Simulation summary

We ran LDA+SOC on CaPd2Sb (space group R-3m, no. 166) and found that its electronic DOS in a window of about ±0.2 eV centered on the Fermi energy is 0.445 states/eV per atom and its mean Fermi velocity ⟨v_F⟩ is 6.207 10⁵ m/s.

When dimagnesium germanide (Mg2Ge) (space group P4/nmm, no. 129) is calculated with GGA-PBEsol, the ρλ along the c-axis is 34.65 10⁻¹⁶ Ω m².

When RaSrBr4 (space group R-3m, no. 166) (+1% (0001) biaxial strain) is calculated with r2SCAN meta-GGA, the calculated direct band gap is 5.014 eV.

We ran GGA-PBEsol on Hg3Zn2Se2Te3 (space group Imm2, no. 44) and found that its bulk modulus B is 49 GPa.

We ran r2SCAN meta-GGA on MgNi2In (space group P4/mmm, no. 123) and found that its intrinsic resistivity at 300 K is 7.7 μΩ-cm.

We ran HSE06 hybrid DFT on Zn4SSe3 (space group P3m1, no. 156) and found that its calculated direct band gap is 2.553 eV.

We ran optPBE-vdW on CSi3 (space group P2/m, no. 10) and found that its cell volume per atom is 15.4 Å^3/atom.

We ran LDA (VWN) on MgZn5 (space group P-62m, no. 189) and found that its calculated band-gap energy is 0.00 eV. Experimentally, MgZn5 (phase not stated) has a band gap of 0 eV (metallic, no gap).